First-principles data

Within DFT (r2SCAN), Mo substituting for Ni at the Σ3 (111)[1-10] symmetric tilt grain boundary in CsCl-type NiAl (one solute atom per 0.57 nm²) (remark: not checked against measurements; the fracture surfaces are metastable) is found to have a segregation energy at the free surface for the solute in its preferred site on either fracture surface, zero at a substitutional site in bulk NiAl (negative = segregates) of -0.35 eV.